Calculated properties

1. amorphous SiBCN network in which 8% of the atoms are hydrogen (simulation cell Si28B24N54C8H10), reaction B-C + H2O → B-OH + H-C of one molecule with one B-C bond, at one 1.6 Å bond picked as typical, with the attacked B bonded to 2 N and 1 C, and the leaving C to 4 B at angles of 108°, 118° and 119° to the bond, in the product: r2SCAN+rVV10 (remark: the glass is a bond-switching model) interatomic distance from the attacked B center to the leaving-group C 2.56 angstrom, separation between the B under attack and the incoming molecule's O 1.38 angstrom, separation between the incoming molecule's O and the transferred H 1.98 angstrom, distance between the leaving-group carbon and the transferring hydrogen 1.07 angstrom
2. gaseous RhOBr2, name: dibromooxorhodium: B2GP-PLYP-D3(BJ)//ωB97X-D3(BJ) relative electronic energy of the quartet state (doublet = 0) 1.02 eV
3. beta-Si3N4, zirconium on the silicon site (Zr_Si), total magnetization (μB): 1 for q = -1, 0 for q = -2: hybrid DFT (HSE06) ΔQ in the one-dimensional configuration coordinate diagram (-1/-2) 2.34 amu^½ Å, peak atomic displacement for the -1/-2 charge-state pair 0.23 angstrom
4. amorphous HfO2 surface with an OH density of 6.7 nm⁻², reaction O-H* + Ru(tmm)(CO)3 → O-Ru(CO)3(tmm·H)* (Ru(tmm)(CO)3 = tricarbonyl(trimethylenemethane)ruthenium) at a full inhibitor layer of trimethoxy(propyl)silane (bound by Si(nPr)(OMe)3 + H* → SiC5H13O2* + CH4O; 2.5 per nm²), less one molecule per cell,, in-plane cell area 1.19 nm²: HSE06-D3(BJ)//r2SCAN+rVV10 (remark: not checked against measurements; one patch of a glass that a learned potential made) transition-state energy relative to the separated reactants 1.01 eV, E_TS − E_IS, with the adsorbed state as initial state (IS) 1.76 eV, ΔE_TS = E_TS(with inhibitor) − E_TS(without inhibitor), best site on each surface 0.61 eV
5. dissociative attachment process e + CrF2 → F + CrF⁻ in the gas phase: CCSD(T)//ωB97X-D3(BJ) (remark: not checked against measurements) thermodynamic energy threshold E_thr at 0 K 4.31 eV
6. aqueous cleavage of the Si-O bond of SiH2(OSiH3)-OSiH3 (a cluster model of hydrogen silsesquioxane) by water (helped by H3PO4), with 3 extra explicit water molecules and 1 M etchant, via an associative route: LC-ωPBE-D3(BJ)/SMD//B3LYP-D4 (remark: this method missed its lab check) Gibbs energy change ΔG for forming the prereaction complex from the separated reactants at 25 °C 34.2 kJ mol⁻¹, Gibbs free energy of the first transition state (Si-O bond formation and 3 H transfers) relative to the separated reactants at 25 °C 71.9 kJ mol⁻¹, Gibbs free energy change for forming the intermediate adduct from the separated reactants at 25 °C 71.8 kJ mol⁻¹, free energy of the product complex with respect to the isolated reactants at 25 °C 35.4 kJ mol⁻¹
7. gaseous CrO2Cl2, name: dichlorodioxochromium: ωB97M-V//ωB97X-D3(BJ) (remark: not checked against measurements; unsure, as CCSD(T) disagrees; the double hybrid and the other functionals disagree) adiabatic ionization energy (AIE) including structural rearrangement of the cation 11.20 eV, vertical electron affinity (VEA) 3.69 eV, EA (adiabatic) 4.21 eV, VDE of the anion 4.65 eV
8. α-quartz SiO2 (P3221), Mg on Si's site next to interstitial H, charge 0, spin 1/2, about C1 symmetry, nucleus: O with 2 Si at 1.61 Å, 2.62 Å from the atom with the most spin: PBEsol on HSE06 geometries ¹⁷O isotropic hyperfine coupling constant -6.44 MHz, ¹⁷O dipolar hyperfine coupling T (A∥ = a_iso + 2T) -3.61 MHz, electric quadrupole interaction constant eQV_zz/h of O-17 -4.89 MHz, ∫(ρ↑ − ρ↓) dV over the atom's Voronoi cell 0.022 electrons
9. SnO2 (P42/mnm) with Cl on 2.08% of the O sites (1.1×10²¹ cm⁻³), periodic array of neutral dopants, at the undoped r2SCAN lattice, site symmetry mm2, no spin-orbit coupling: HSE06 on r2SCAN geometries (remark: this method missed its lab check; another form is close in energy, and other methods may prefer it) electron optical mass parallel to c for the rigid-band host at equal carrier concentration 0.338 m₀, optical mass tensor component normal to c for undoped host bands rigidly filled to the same electron density 0.416 m₀
10. am-In2O3, O atom (bonded to 4 In; 3.69 Å from the defect) at an O vacancy (charge 0; the missing O was bonded to 4 In; nearest metals In at 2.0 Å, In at 2.0 Å, In at 2.4 Å, In at 2.7 Å and In at 4.0 Å): DFT (r2SCAN) (remark: not checked against measurements; a learned potential made the glass; it may ionize in a larger cell; with the core hole its sign may differ) initial-state chemical shift of the O 1s binding energy from its mean in the defect-free film -0.17 eV, initial-state O 1s core-level binding energy shift relative to the same atom in the defect-free structure 0.04 eV
11. AlN(0001), with three F for every four top Al atoms, Cl atom (in AlCl2; bonded to Al, and to Al of the surface) of reacted AlCl3 (split into AlCl2 (on Al and F) and Cl (on Al)), coverage 1.00 per nm²: PBEsol ΔSCF on r2SCAN+rVV10 geometries (remark: its lab check passed, but had no case like this; the slab has an unscreened polarization field; the slab's own field lowers the top's lines by roughly 0.55 eV against the substrate's; other products may be lower) binding energy E_b of the chlorine 2p3/2 level with respect to the vacuum level of the surface without adsorbates (calibrated to one measured line) 206.31 eV
12. wurtzite-type Al0.67Sc0.33N(0001) capacitor with Ti-terminated TiN(111) electrodes at zero bias, 8 cation planes thick, ordered alloy with zigzag chains of the rarer cation, rock-salt TiN strained to fit the film, abrupt single-domain model, with 1 N added for each outermost cation at its top interface, polarized away from the top interface, at the interface that the polarization points away from: r2SCAN+rVV10 (remark: not checked against measurements; the electrode is strained by up to 5.6%; an electrode reconstructed) area-normalised count of contacts from film scandium to electrode titanium 7.2 per nm², closest Sc(film)···Ti(electrode) contact 2.95 angstrom, avg. contact length, film Sc to electrode Ti 3.45 angstrom
13. a-C:H with 36 at.% H (modeled as C96H54), reaction C=C + HF → C(F)-CH of one molecule with one C=C bond, at one 1.35 Å bond picked as typical, with the attacked C bonded to 3 C, and the double bond's other C to 1 H and 2 C at angles of 120° and 124° to the bond: transition-state theory on r2SCAN+rVV10 (remark: not checked against measurements; the glass is a bond-switching model; no tunnelling or back reaction) log10(A/s⁻¹) at 25 °C (ZPE term included in A) 12.7, intrinsic rate constant at 400 °C with the molecule in place at the bond (log10 of the value in s⁻¹) -3.6, log10 of the number of reactions per bond per second at 400 °C when equilibrated with the gas at 1 bar -6.9, log10(A/s⁻¹) at 400 °C (ZPE term included in A) 12.2, intrinsic rate constant at 900 °C with the molecule in place at the bond (log10 of the value in s⁻¹) 2.9, log10 of the number of reactions per bond per second at 900 °C when equilibrated with the gas at 1 bar -1.4
14. ligand-exchange equilibrium [NbO(OH)4(H2O)]⁻ + H4SiO4 ⇌ [NbO(H3SiO4)(OH)3(H2O)]⁻ + H2O in water, ligand, in any protonation state: silicate: DLPNO-CCSD(T)/CBS//B3LYP-D4 plus ωB97M-V/SMD solvation with no outer waters (remark: not checked against measurements, and ωB97M-V/SMD's mean absolute error on binding constants is 8.1 log units) base-10 logarithm of the equilibrium constant at 25 °C 4.8
15. gaseous SnCl2(OH), name: dichloro(hydroxo)tin: PBE0-D3(BJ)//ωB97X-D3(BJ) (remark: not checked against measurements) IE_v 9.43 eV, adiabatic ionisation energy 8.51 eV, vertical electron affinity (VEA) 2.88 eV, EA (adiabatic) 3.70 eV, VDE of the anion 4.28 eV
16. gas-phase dissociative ionization e⁻ + TaMeCl2 → TaCl2 + CH3⁺ + 2 e⁻: B2GP-PLYP-D3(BJ)//ωB97X-D3(BJ) (remark: not checked against measurements; a ground state's spin is unsure) thermodynamic energy threshold E_thr at 0 K 12.79 eV
17. interstitial H at the coincidence interface of Al-terminated θ-CuAl2(001) with two sheets of graphene, 1 solute per 1.08 nm², 3:20 surface-cell coincidence, twist 15°, graphene strain 3.5% and -0.4%: r2SCAN+rVV10 (remark: not checked against measurements; an idealized interface, with no sites tried inside the graphene) free-surface segregation energy from an interstitial site in bulk CuAl2 (negative if bound) (solute on the graphene fracture surface) 0.98 eV
18. gas-phase metathesis of PtCl2(CO)2 with SiH3N(CH3)2 to form Pt(N(CH3)2)Cl(CO)2 and SiH3Cl: ωB97X-D3(BJ) Pt–N internuclear separation for the new bond in the first-listed product 2.02 angstrom, MBO(Pt–N) for the new bond in the first product 0.70, Hirshfeld atomic charge of platinum in product 1 0.35 e, Si-Cl bond length in the second product (bond formed by the reaction) 2.05 angstrom, Si–Cl Mayer bond order in the second product (new bond) 1.13, Hirshfeld charge at the Si center of the second product 0.34 e
19. a-InGaZnO (In:Ga:Zn = 1:2:1), O atom (bonded to 2 In and 1 Ga; 3.05 Å from the defect) at interstitial H (charge -1; as a hydroxyl; nearest metals In at 2.5 Å, In at 2.6 Å, In at 2.6 Å, Ga at 2.9 Å and In at 3.0 Å): LAK on r2SCAN geometries (remark: such values missed their lab check; a learned potential made the glass; it may ionize in a larger cell; metals trap two of the electrons, and in HSE06 such forms are almost never as stable as charge +1; includes a lasting rearrangement of the glass; the sign means little, as η is near 1) electric quadrupole coupling constant C_Q of the O-17 nucleus -2.94 MHz
20. Zn–Zr pair (neutral atoms, isolated), state: lowest found, energy reference: free atoms: scalar-relativistic Hartree-Fock (remark: not checked against measurements) interaction energy at a separation of 1.3 Å 39.25 eV, interaction energy at a separation of 1.4 Å 27.21 eV, interaction energy at a separation of 1.5 Å 19.11 eV, interaction energy at a separation of 1.6 Å 13.62 eV, interaction energy at a separation of 1.8 Å 7.044 eV, interaction energy at a separation of 2 Å 3.586 eV
21. substitutional Cl on the Sc site at the Al3Sc(111)/Ru(0001) coincidence interface, one solute atom per 0.87 nm², with Ru strained 2.7% and 2.7% to fit a 3:13 surface-cell match at 16.1° rotation: DFT (r2SCAN) (remark: not checked against measurements; an idealized interface, with no sites tried inside the Ru; the conductor would break within itself first) E_seg^FS, substitutional solute from bulk Al3Sc to the Al3Sc fracture surface (negative = bound) -3.28 eV
22. reaction Cu(dmap)2(g) → Cu(s) + 3 C(s) + CO2(g) + N2(g) + 6 CH4(g), dmap: 1-dimethylamino-2-propoxide: rev-vdW-DF2 (remark: this method missed its lab check, putting depositions too far uphill) reaction energy (electronic) -3.91 eV, Δ_rG at 200 °C, p_i = 1 bar for every gas -9.41 eV, Δ_rG at 300 °C, p_i = 1 bar for every gas -10.43 eV, Δ_rG at 400 °C, p_i = 1 bar for every gas -11.43 eV
23. hydrogen-terminated silicon (111) with one Si-H bond per top-layer atom, etch step (*Si)GeH2F + HF(g) + H2O(g) → *SiH + GeH2F2(g) + H2O(g) (HF breaking the last Ge-Si back bond, with H2O as the proton's relay), A_cell = 1.15 nm²: r2SCAN+rVV10 dipole change Δμ per cell along the outward surface normal (TS minus starting surface) 0.04 e Å, Hirshfeld charge on the reacting Si atom at the transition state 0.02 e, Hirshfeld charge on the reacting Ge atom at the transition state 0.37 e, Hirshfeld charge on the reacting F atom at the transition state -0.25 e, Hirshfeld charge on the reacting O atom at the transition state -0.16 e, change in supercell dipole along the outward surface normal, from the pre-reaction surface to the post-reaction surface free of gaseous products 0.12 e Å
24. fluorine incorporated in place of oxygen in an amorphous In-Zn-O network (In-to-Zn ratio of 1 to 5), 4-fold O site, pre-defect Zn–O distances 1.94/1.94/1.96/1.96 Å: DD-PBE0 (remark: a learned potential made the glass; not checked against measurements; one site in one model; includes a lasting rearrangement of the glass) E_CBM - E(+/-) -0.39 eV
25. Te–W pair (neutral atoms, isolated), state: lowest found, energy reference: free atoms: scalar-relativistic Hartree-Fock (remark: not checked against measurements) interaction energy at a separation of 0.9 Å 478.0 eV, interaction energy at a separation of 1 Å 307.8 eV
26. amorphous Ga2O3, O atom (bonded to 3 Ga at 1.81 to 1.91 Å), defect-free, quenched sample 3: r2SCAN with semicore states (remark: such values missed their lab check; a learned potential made the glass) electric quadrupole coupling constant C_Q of the O-17 nucleus 5.97 MHz
27. monoclinic ZrO2 (P2_1/c), vacancy–vacancy complex (V_O–V_O), charge -1, spin 1/2, on the O site with 4 Zr at a mean 2.21 Å and the O site with 4 Zr at a mean 2.21 Å, about Ci symmetry, nucleus: O with 3 Zr at 2.05 to 2.13 Å, 3.66 Å from the atom with the most spin, mean of 2 alike: hybrid DFT (HSE06) ¹⁷O isotropic hyperfine coupling constant -3.40 MHz, ¹⁷O dipolar hyperfine coupling T (A∥ = a_iso + 2T) -1.52 MHz, electric quadrupole interaction constant eQV_zz/h of O-17 0.59 MHz, quadrupole asymmetry parameter 0.85, ∫(ρ↑ − ρ↓) dV over the atom's Voronoi cell 0.028 electrons, spin-up minus spin-down p occupation in the atom's PAW sphere 0.006 electrons
28. NH3 on the Al-terminated (001) surface of θ-phase CuAl2: rev-vdW-DF2 ΔE_ZPE,ads 0.1 eV, adsorbate net charge from Bader charge analysis -0.08 e, work-function difference between the surface with and without the adsorbate, one adsorbate per 1.46 nm² -0.56 eV, top harmonic vibrational frequency of the adsorbed species 3416 1/cm
29. gas-phase dissociative ionization e⁻ + ZnMeI → ZnMe⁺ + I + 2 e⁻: r2SCAN-D4//ωB97X-D3(BJ) (remark: not checked against measurements) thermodynamic energy threshold E_thr at 0 K 10.90 eV
30. InGaZnO4 (P2/m), vacancy on the indium sublattice (V_In), Ga and Zn ordered in rows, charge -1, spin 1, on the In site with 6 O at a mean 2.19 Å, about C2h symmetry, nucleus: O with 1 Zn at 2.02 Å and 2 In at 2.23 Å, with the most spin, mean of 2 alike: hybrid DFT (HSE06) (remark: this charge is never the stable one) ¹⁷O isotropic hyperfine coupling constant -25.3 MHz, ¹⁷O dipolar hyperfine coupling T (A∥ = a_iso + 2T) -66.5 MHz, electric quadrupole interaction constant eQV_zz/h of O-17 -14.6 MHz, quadrupole asymmetry parameter 0.02, ∫(ρ↑ − ρ↓) dV over the atom's Voronoi cell 0.926 electrons, integrated s spin density inside the atomic PAW sphere 0.013 electrons
31. amorphous In-Ga-Zn oxide (In:Ga:Zn = 4:2:3), Zn atom (neighbours O at 1.91, 1.96, 1.99 and 2.02 Å; nearest metal Zn at 3.07 Å; 2.67 Å from the defect) at interstitial H (charge +1; as a hydroxyl; nearest metals Zn at 2.5 Å, Zn at 2.7 Å, Zn at 2.8 Å, In at 2.9 Å and Ga at 3.6 Å): DFT (r2SCAN) (remark: not checked against measurements; a learned potential made the glass; without the cell's charged background, about 0.2 eV higher per unit of positive charge; with the core hole its sign may differ) initial-state chemical shift of the Zn 1s binding energy from its mean in the defect-free film 0.35 eV, initial-state Zn 1s core-level binding energy shift relative to the same atom in the defect-free structure 0.33 eV
32. MoP (P-6m2), suspended (0001)-oriented film, 2.39 nm in thickness,, 15-layer slab, Mo-terminated on both sides: PBEsol + non-self-consistent spin-orbit coupling on rescaled r2SCAN geometries density of states at the Fermi level 0.532 states/(eV atom)